Within DFT (PBEsol), the point defect Ga_Si in orthorhombic GeSiCSn (#26) (1 out of 8) is found to have a substitution energy E_sub of 0.46 eV.
tetragonal Rh5CuAl4 (#123) was studied in DFT (r2SCAN), where its mean atomic volume equals 13.1 Å3/atom.
orthorhombic CdMg3S3Se (#38) was studied in WC, where its calculated band gap equals 1.84 eV.
Within DFT (LDA), V substituting for Zn in ilmenite-type ZnTiO3 (R-3) (25% V) is found to have a M_tot per cell of 3 μ_B and a maximum atom-resolved spin moment of 2.578 μ_B.
The (0001) surface of MgZrO3 (R-3) (9.4 Å film) was studied in hybrid DFT (HSE06), where its mean distance to the closest neighbouring atom equals 1.955 Å, its z_max − z_min of the slab's atomic positions equals 7.961 Å and its shortest interatomic distance equals 1.877 Å.
The (100) surface of CaAlSiN3 (P21) (9.8 Å film) was studied in DFT (LDA), where its ionization energy equals 4.01 eV.
Within optB88-vdW, the (001) face of orthorhombic Ba2Si (#62) (film thickness 19.9 Å) is found to have a work function Φ of 2.17 eV.
tetragonal HfGaAl (#129) was studied in DFT (LDA), where its electronic density of states near the Fermi level (within about 0.2 eV) equals 0.385 states/eV per atom.
Within HISS, the (11-20) face of rhombohedral Ba2BiI (#166) (film thickness 12.6 Å) (remark: doubtful: it includes the strain energy of another functional's geometry) is found to have a specific surface energy of 0.49 J/m².
Within DFT (r2SCAN), tetragonal SnGeC2 (#115) is found to have a mean atomic volume of 13.9 Å3/atom.
The (100) face of orthorhombic MgZnTe2 (#62) (film thickness 11.2 Å) was studied in N12-SX, where its conduction band minimum below the vacuum level equals 3.70 eV.
Sr2SeI2 (C2/m) was studied in PET-OMAD-S+D3(BJ) (machine-learned potential), where its mean atomic volume equals 35.2 Å3/atom.